Calculated properties

We ran r2SCAN on Sr2H3I (space group P-3m1) and found that its highest polar LO phonon frequency is 1024 cm⁻¹.
When NiCa<sub>4</sub>O<sub>6</sub> (space group R-3c) is calculated with r²SCAN+U, the highest polar LO phonon frequency is 617 cm⁻¹.
We ran r²SCAN+U+rVV10 and HSE06 on CsVI3 (space group P63/mmc) and found that its highest polar LO phonon frequency is 213 cm⁻¹.
We ran r²SCAN and r²SCAN+rVV10 on Al<sub>2</sub>Ba<sub>3</sub>P<sub>4</sub> (space group Pnma) and found that its highest polar LO phonon frequency is 439 cm⁻¹.